First-principles data

With r2SCAN, we obtain for TaWMoRe (space group F-43m) a volumetric mass density of 16.86 g/cm3, a ΔE vs. competing phases of 142 meV per atom, an energy of cohesion of 7.39 eV atom⁻¹ and a total DOS at the Fermi energy of 0.63 per eV per atom. With r²SCAN+U+rVV10, we obtain for MnSc<sub>2</sub>O<sub>4</sub> (space group Fd-3m) a volumetric mass density of 4.04 g/cm3. Calculations on Sc<sub>2</sub>SiAs (space group I4<sub>1</sub>/amd) with r2SCAN yield a rigidity modulus of 59 GPa and a modulus of elasticity in tension of 146 GPa. With HSE06, we obtain for AcSCl (space group R-3m) a calculated VBM–CBM gap of 4.35 eV. With r²SCAN, against HSE06's band edges, we obtain for H in an interstitial position (H<sub>i</sub>) in CuBe<sub>2</sub>GaTe<sub>4</sub> (space group Pc) a donor CTL below the CB minimum of 1.03 eV, a trap depth of the deepest defect level, relative to the nearest band edge of 0.60 eV, an acceptor charge transition level referenced to the VBM of 0.60 eV and a formation energy of H_i⁺ at the VBM of 1.47 eV. With r2SCAN, we obtain for Zr<sub>2</sub>ON<sub>2</sub> (space group Fddd) (ISPIN = 1) a formation enthalpy of -2.23 eV atom⁻¹. With r²SCAN+rVV10, we obtain for the (001) facet of MgAlTe<sub>2</sub>I (space group I-42d) a specific surface energy of 0.47 J/m2. With r²SCAN, from the Fermi surface, we obtain for CoIrAl<sub>2</sub> (space group Fm-3m) a direction-averaged plasma frequency of 4.42 eV. Calculations on CsB<sub>4</sub>CN<sub>3</sub> (space group P6<sub>3</sub>/mmc) with r2SCAN yield a calculated VBM–CBM gap of 1.72 eV. With PBEsol, we obtain for Li<sub>2</sub>ZnF<sub>4</sub> (space group Fd-3m) a volume per atom of 10.2 Å3/atom. With r2SCAN, we obtain for orthorhombic perovskite CaVO<sub>3</sub> a total magnetic moment per atom of 0.20 μ_B/atom. Calculations on TaNb2GeC2 (space group P63/mmc) (no spin) with r2SCAN yield a formation enthalpy of -0.60 eV atom⁻¹. With r²SCAN+rVV10, we obtain for the (11-20) facet of NaTaSeS (space group P6<sub>3</sub>mc) a specific surface energy of 1.06 J/m2. With r²SCAN+U, we obtain for Li<sub>4</sub>MoO<sub>5</sub> (space group C2/c) a bulk modulus of 79 GPa. Calculations on Bi16CrMoSb14Te48 (space group Cm) with HSE06 yield a calculated VBM–CBM gap of 0.62 eV. With HSE06, we obtain for RbBaZrNbO6 (space group F-43m) a calculated E<sub>g</sub>^dir of 3.69 eV. With r2SCAN, we obtain for Ba<sub>5</sub>Au<sub>6</sub> (space group Cmmm) a formation enthalpy of -0.79 eV atom⁻¹. With r²SCAN+rVV10, we obtain for the (110) surface of defect chalcopyrite CdAl2S4 (space group I-4) a specific surface energy of 0.85 J/m2. Calculations on double perovskite IrZnSr$_2$O$_6$ (space group P2$_1$/c, monoclinic) with r2SCAN yield a formation enthalpy of -2.01 eV atom⁻¹. With r2SCAN, we obtain for Bi<sub>4</sub>TiSi<sub>2</sub>O<sub>12</sub> (space group I-42d) a bulk modulus of 55 GPa. With HSE06, we obtain for Ba<sub>5</sub>Ru<sub>2</sub>O<sub>9</sub>I<sub>2</sub> (space group P6<sub>3</sub>mc) a calculated VBM–CBM gap of 2.56 eV. Calculations on KCuP<sub>2</sub>S<sub>6</sub> (space group I4/mcm) with r2SCAN yield a total magnetic moment per atom of 0.00 μ_B/atom. With DD-r²SCANH with spin-orbit coupling, we obtain for GeSiS<sub>3</sub> (space group P2<sub>1</sub>/c) a lowest direct band-to-band transition energy minus band gap in DD-r2SCANH of 0.15 eV. Calculations on Sr<sub>32</sub>Mg<sub>16</sub>AlP<sub>31</sub> (space group Cm) with LAK yield a formation enthalpy of -1.13 eV atom⁻¹. With r²SCAN+rVV10, we obtain for Na<sub>3</sub>Mo<sub>3</sub>Sb<sub>2</sub>As (space group P2<sub>1</sub>/m) (ISPIN = 1) a volume per atom of 22.5 Å3/atom. Calculations on the (10-10) facet of ZrTiN<sub>2</sub> (space group P6<sub>3</sub>/mmc) with r2SCAN yield a specific surface energy of 2.06 J/m2. With r2SCAN, we obtain for the (001) surface of Ni4Al5O (space group P-4m2) a specific surface energy of 0.06 J/m2. With r2SCAN, we obtain for MgPtCl<sub>4</sub> (space group Cmmm) a volumetric mass density of 3.77 g/cm3, a ΔE vs. competing phases of 162 meV per atom and an energy of cohesion of 3.31 eV atom⁻¹. With r2SCAN, we obtain for the (012) facet of Pd<sub>7</sub>Se<sub>2</sub> (space group P2<sub>1</sub>/c) a work function of 4.96 eV. Calculations on Al<sub>12</sub>Ge (space group R-3) with r2SCAN yield a formation enthalpy of 0.05 eV atom⁻¹. With HSE06+D3, we obtain for GaSbO<sub>3</sub> (space group Pnma) a total magnetic moment per atom of 0.00 μ_B/atom. Calculations on Ra2Ba2O(O2)3 (space group P4/nmm) with HSE06 yield a volume per atom of 18.5 Å3/atom.